First-principles data

crystal  symmetry  functional  incompressibility [GPa]
VInSe2  P-6m2  r²SCAN  42